Simulation summary

In experiments on CrAs (B31 (MnP type), Pnma), the density is 6.81 g/cm³. According to r2SCAN meta-GGA, CrAs (space group P63/mmc) has a density of 6.31 g/cm3, a formation energy ΔEcp relative to the most competing phases of -106 meV per atom, an atomisation energy per atom of 3.58 eV/atom and a Fermi-level density of states of 0.32 per eV per atom. According to r2SCAN+U, Cu2Ni2O5 (space group C2/c) has a density of 5.77 g/cm3. According to r2SCAN+U+rVV10, NiFe2Cl6 (space group C2) has a density of 3.35 g/cm3 and a formation energy ΔEcp relative to the most competing phases of 2 meV per atom. At the r2SCAN meta-GGA level, NaRu3O8 (space group P-3m1) shows a density of 5.03 g/cm3, a formation energy ΔEcp relative to the most competing phases of 148 meV per atom and an atomisation energy per atom of 4.60 eV/atom. According to r2SCAN meta-GGA, Ca9SiSb2N2 (space group P-3m1) has a density of 3.17 g/cm3, a formation energy ΔEcp relative to the most competing phases of 20 meV per atom and an atomisation energy per atom of 3.74 eV/atom. According to r2SCAN meta-GGA, Pd3Ge2O5 (space group P321) has a density of 5.06 g/cm3, a formation energy ΔEcp relative to the most competing phases of 340 meV per atom, an atomisation energy per atom of 4.29 eV/atom and a Fermi-level density of states of 0.27 per eV per atom. At the r2SCAN+rVV10 level, Bi2IrVTe6 (space group R-3m) shows a density of 8.27 g/cm3, a formation energy ΔEcp relative to the most competing phases of 79 meV per atom, an atomisation energy per atom of 3.55 eV/atom and a Fermi-level density of states of 0.32 per eV per atom. At the r2SCAN meta-GGA level, SrY2S2F4 (space group I4/mmm) shows a density of 4.64 g/cm3, a formation energy ΔEcp relative to the most competing phases of 55 meV per atom and an atomisation energy per atom of 5.78 eV/atom. According to r2SCAN+rVV10, PtSiSb2 (space group P21/c) has a density of 8.42 g/cm3, a formation energy ΔEcp relative to the most competing phases of 61 meV per atom, an atomisation energy per atom of 4.47 eV/atom and a Fermi-level density of states of 0.00 per eV per atom. According to r2SCAN meta-GGA, Y3AlN4 (space group I4/mmm) has a density of 5.44 g/cm3, a formation energy ΔEcp relative to the most competing phases of 314 meV per atom and an atomisation energy per atom of 5.95 eV/atom. At the r2SCAN meta-GGA level, Mg2MnRuN4 (space group C2221) shows a density of 5.76 g/cm3, an atomisation energy per atom of 4.57 eV/atom and a Fermi-level density of states of 0.091 per eV per atom. At the r2SCAN+rVV10 level, Bi2SnS5 (space group P21/m) shows a density of 5.37 g/cm3, a formation energy ΔEcp relative to the most competing phases of 45 meV per atom and an atomisation energy per atom of 3.43 eV/atom. According to r2SCAN+rVV10, InReS3 (space group P-1) has a density of 6.11 g/cm3, a formation energy ΔEcp relative to the most competing phases of 20 meV per atom and an atomisation energy per atom of 4.64 eV/atom. At the r2SCAN meta-GGA level, Cr4S5 (space group Cmcm) shows a density of 4.06 g/cm3, a formation energy ΔEcp relative to the most competing phases of 51 meV per atom, an atomisation energy per atom of 4.13 eV/atom and a Fermi-level density of states of 0.34 per eV per atom. At the r2SCAN meta-GGA level, In2B3 (space group Immm) shows a density of 5.69 g/cm3, a formation energy ΔEcp relative to the most competing phases of 321 meV per atom, an atomisation energy per atom of 4.35 eV/atom and a Fermi-level density of states of 0.29 per eV per atom. According to r2SCAN+rVV10, Cu4(SO4)Se (space group I-4) has a density of 4.80 g/cm3, a formation energy ΔEcp relative to the most competing phases of 139 meV per atom and an atomisation energy per atom of 4.04 eV/atom.